First-principles data

When CSe2 (space group P42/mnm) (at 3 GPa, started as P41212) is calculated with GAM (remark: doubtful: it includes the strain energy of another functional's geometry), the enthalpy relative to the P42/mnm phase is -5.20 meV atom⁻¹.